Calculations on LaPtSb [F-43m] with DFT-HSE06 yield an enthalpy of formation of -1.37 eV atom⁻¹. With r2SCAN+rVV10, we obtain for Cl8FeSe [Cm] an enthalpy of formation of -0.67 eV atom⁻¹.